Q: What does DFT-r2SCAN give for LaBi2O4I [P4/mmm]?
A: The shortest Bi–O bond length is 2.26 angstrom, the shortest La–O bond length is 2.51 angstrom and the shortest Bi–I bond length is 3.68 angstrom.

Q: What does DFT-r2SCAN give for NaLi2Sb [Fm-3m]?
A: The highest polar LO phonon frequency is 310 1/cm.